Computed values

## Hf2TaS3Te3 [Cm]
rVV10 results
K0: 31 GPa

## NiAs-type scandium monotelluride [P6₃/mmc], bismuth incorporated on the scandium sublattice, on 1 of 18 sublattice sites
r2SCAN results
density of states within about 0.4 eV of the Fermi energy: 0.764 states/eV per atom

## PdAu3Ag5Sn3 [P3m1], Pt substituting for Pd, 1 in 4
PET-OMAD-S (machine-learned potential) results
substitution energy E_sub: 0.23 eV

## TiAu2 [I4/mmm], Y substituting for Ti, 1 in 9
mBEEF results
remark: doubtful: it includes the strain energy of another functional's geometry
substitution energy E_sub: -0.72 eV